DFT results

LaAg3In2 (space group Cmmm) by AM05 -> density of states within about 0.2 eV of the Fermi level 0.434 states/eV per atom
SnPbSi2O8 (space group Cmm2) by TASK -> computed band gap 1.9 eV